First-principles data

Crystal	Symmetry	experiment	Method	Remark	Formation enthalpy [eV atom⁻¹]
Zn₃SSe₂	Imm2, #44	-	DFT-PBEsol	-	-0.7
Hf₂CS MAX phase	P6₃/mmc, #194	-	r2SCAN+rVV10	doubtful: it includes the strain energy of another functional's geometry	-1.6
LiBi₅V₄O₁₈	Cm, #8	-	PBE+U	-	-2.1
TaWMo₂P₄	Amm2, #38	-	AM05	-	-0.8
FeCoPtNi	Pmmm, #47	-	DFT-PBE	doubtful: it includes the strain energy of another functional's geometry	-0.1
W3MoGeSi7	Pm	-	PET-OMat-S (machine-learned potential)	-	-0.3
NaPb	P4/mmm, #123	NaPb (I41/acd): formation enthalpy -11 kcal/mol, or -0.239 eV/atom (298 K)	DFT-PBEsol	-	-0.1
Cd4As2Se	P-6m2	-	DFT-r2SCAN	-	-0.3
TlCoTiO4	Pnma	-	PBE+U	-	-2.0
TlAlSb₂	P4̄m2, #115	-	DFT-PBEsol	-	0.0
Y2Sc4InN7	I4mm	-	DFT-PBEsol	-	-1.7
HfTi4MnNi6	P-3m1	-	DFT-PBE	-	-0.3
Au₂Cu₂InSb	I4mm, #107	-	DFT-PBE	doubtful: it includes the strain energy of another functional's geometry	-0.1
ordered Hf₀.₇₅Zr₀.₂₅S₂	Amm2, #38	-	DFT-PBEsol	-	-1.4
AlB₃N₄	Imm2, #44	-	DFT-r2SCAN	doubtful: it includes the strain energy of another functional's geometry	-0.9
Hf2As2S	P-3m1	-	DFT-PBE	-	-0.8
CSiO₄	F4̄3m, #216	-	DFT-PBE	-	-1.5
InGe	I-4m2	-	PBEsol+SOC	-	0.2
TaMo2ReS8	P2/m	-	PET-OMat-S (machine-learned potential)	doubtful: it includes the strain energy of another functional's geometry	-0.6
TiReS₂Te₂	P6̄m2, #187	-	r2SCAN+D3(BJ)	doubtful: it includes the strain energy of another functional's geometry	-0.5
GeBiSbTe₄	R3m, #160	-	DFT (LDA)	-	-0.2
Ga3AlO6	R3	-	DFT (LDA)	doubtful: it includes the strain energy of another functional's geometry	-2.5
V₆CN₂	P312, #149	-	DFT-PBEsol	-	-1.0
ScB₃N₄	P4̄3m, #215	-	rSCAN	-	-0.8